Simulation summary

Ag2HgGeTe2S2 in C2, (100) surface
functional: DFT-r2SCAN
ionization energy: 5.0 eV

CrVO4-type VPO4 in Cmcm, (112) surface
functional: r2SCAN+U+rVV10
ionization energy: 6.3 eV

NaAlP2S6 in Fdd2, (110) surface
functional: DFT-r2SCAN
ionization energy: 6.0 eV

KTlGeTe$_5$ (1 0 0) in I4/mcm, tetragonal
functional: r2SCAN+rVV10
ionization energy: 4.7 eV

CaZn2As2 in P-3m1, (10-11) surface
functional: DFT-r2SCAN
ionization energy: 4.0 eV

Cs$_3$Bi$_2$Cl$_6$F$_3$ (0001) in P-3m1, trigonal
functional: DFT-r2SCAN
ionization energy: 6.5 eV

AlOF in Pnma, (100) surface
functional: DFT-r2SCAN
ionization energy: 7.9 eV

Zn$_3$Sb$_2$ (trizinc diantimonide) in C2/m, monoclinic, (0 0 1) surface plane
functional: r2SCAN+rVV10
ionization energy: 4.3 eV

SrCu$_2$GeS$_4$ (01-12) in P3$_2$21, trigonal
functional: r2SCAN+rVV10
ionization energy: 5.3 eV

Ca3As4 in Fdd2, (010) surface
functional: r2SCAN+rVV10
ionization energy: 3.8 eV

Sr$_2$GaO$_3$Br (0 0 1) in P4/nmm, tetragonal
functional: DFT-r2SCAN
ionization energy: 6.9 eV

PoO$_2$ (polonium(IV) oxide) in Pbca, orthorhombic, (0 0 1) surface plane
functional: DFT-r2SCAN
ionization energy: 5.8 eV